Computed values

crystal; symmetry; system; method; result
Ta2WMo8; C2/m; (001) facet, 6.8 Å thick layer; DFT (PBEsol); surface energy 3.62 J/m²
lutetium pyrosilicate; P21/m; point defect V_O[0] (site 1 of 5), 44-atom cell, μi = μi(pure element); hybrid DFT (HSE06); formation energy 5.87 eV